{"formula": "Si4O7(O2)", "sg": "P1", "case": "no spin", "xc": "r2SCAN", "density [g/cm³]": 2.21, "cohesive energy [eV/atom]": 6.06}
{"formula": "BiCuOSe (bismuth copper selenium oxide)", "sg": "P4/nmm, no. 129", "xc": "a learned potential, on slabs that it relaxed and DFT didn't", "mean surface energy of the equilibrium shape, from slabs that a learned potential relaxed and DFT didn't [J/m²]": 0.70, "share of the equilibrium shape on its main form of face, from slabs that a learned potential relaxed and DFT didn't [%]": 51, "flatness of the equilibrium shape, from slabs that a learned potential relaxed and DFT didn't": 1, "elongation of the equilibrium shape, from slabs that a learned potential relaxed and DFT didn't": 1.01, "sphericity of the equilibrium shape, from slabs that a learned potential relaxed and DFT didn't": 0.94}
{"formula": "ZrO2: monoclinic ZrO2 with 3 C and 1 H added, and 2 O removed, in charge state +1, structure 576e4f", "xc": "PBEsol", "energy from the start [eV]": 0.01}
{"formula": "chalcopyrite magnesium silicon diphosphide (211) surface", "xc": "r2SCAN+rVV10", "remark": "may be polar", "surface energy [J/m²]": 1.26}